Calculated properties

With r²SCAN+rVV10, we obtain for In(O2)F4 (C2/m) a conduction-band effective mass at 13° from [101] of 4.4 m0, an effective electron mass at 22° to the a direction of 13 m0 and an electron mass parallel to the b-axis of 14 m0.
Calculations on EuSnF7 (P21/c) with r2SCAN meta-GGA yield an energy offset ΔE to the next same-spin valence band of 0.00 eV and a separation of the valence-band edges of the two spin channels of 1.20 eV.
With r2SCAN meta-GGA, we obtain for Sc6CuP2 (P-62m) an interband ε_2 at 3 eV of 9.1 and an interband ε_2 at 5 eV of 8.4.
Calculations on triclinic Mn4Al11 with r2SCAN meta-GGA yield a C45 of 4.0 GPa, a C46 of -9.9 GPa and a C56 of 2.7 GPa.
With r2SCAN meta-GGA, we obtain for antiperovskite Ca3SnN a D(E_F) of 0.60 per eV per atom.
With r2SCAN meta-GGA, we obtain for CsCl-type YbMg a bare Drude plasma energy of 4.33 eV, a lowest plasmon energy of 10.89 eV, a plasmonic figure of merit −ε′/ε″ at 633 nm of 0.77, a solar energy absorption of an opaque layer of 32 %, a daylight transmission at 10 nm thickness of 38 % and an avg. Im ε_inter for λ from 800 to 2500 nm of 35.
With r²SCAN+rVV10, we obtain for Na2LiInI6 (R3) an EFG tensor eigenvalue V_zz for Li of 0.009 ×10²¹ V/m², a η_Q(Li) of 0.00, a magnitude of the Li quadrupole coupling constant of 0.0085 MHz, a highest nuclear quadrupole resonance frequency of lithium of 0.0042 MHz, an EFG tensor eigenvalue V_zz for In of -0.35 ×10²¹ V/m² and a η_Q(In) of 0.00.
With r2SCAN meta-GGA, we obtain for SrAu6In2Al2 (C2/m) a ħω_p of 5.32 eV, a root-mean-square Fermi velocity of 8.17 ×10⁵ m/s, a λ × ρ_0 of 15.5 ×10⁻¹⁶ Ω m², a lowest plasma frequency ω_p of 4.29 eV, a ħω_p (max) of 6.38 eV and a best-axis ρλ of 11.7 ×10⁻¹⁶ Ω m².
Calculations on C20H24CdCl2N8 (P-1) with r²SCAN+rVV10 shifted to the HSE06 gap yield a direct absorption onset at α = 1 μm⁻¹ of 3.78 eV, a calculated onset energy in excess of the band gap E_g of 0.01 eV, a direct absorption onset at α = 10 μm⁻¹ of 3.95 eV, a direct absorption coefficient at 589 nm of 0.00 per μm and an ideal solar conversion efficiency of a 0.5 micron thick PV cell without phonon-assisted absorption of 0.3 %.
With r2SCAN meta-GGA, we obtain for Ag4SiP8 (I4_1/a) an average net Bader charge per Ag atom of 0.22 e, an average net Bader charge per Si atom of 2.07 e and an average net Bader charge per P atom of -0.37 e.
With r2SCAN meta-GGA, we obtain for Fe7Ni (Im-3m) a slope of ln(magnetic moment) vs. ln(volume) of 0.41 and a K of 191 GPa.
With r²SCAN+rVV10, we obtain for Rb5PTe (P4/mmm) an average volume of rubidium atoms by Bader partitioning of 32.2 Å3, an average volume of phosphorus atoms by Bader partitioning of 55.7 Å3 and an average volume of tellurium atoms by Bader partitioning of 68.0 Å3.
With r2SCAN meta-GGA, we obtain for NiGeTe (P2_1/c) a L* value of 82, a color coordinate a* of -2, a b* of 1 and a C* (CIELAB color) of 2.
With r2SCAN meta-GGA, we obtain for TlHgIrF6 (P-31c) a ΔE(VB1–VB2) of 0.00 eV.
With r2SCAN meta-GGA, we obtain for Sc2Zn3In (Fmmm) a C44 of 67.9 GPa, a C55 of 54.5 GPa and a C66 of 49.8 GPa.
With r²SCAN+U, we obtain for NiVO4 (Cm) an average volume of nickel atoms by Bader partitioning of 7.5 Å3, an average volume of vanadium atoms by Bader partitioning of 6.3 Å3 and an average volume of oxygen atoms by Bader partitioning of 11.4 Å3.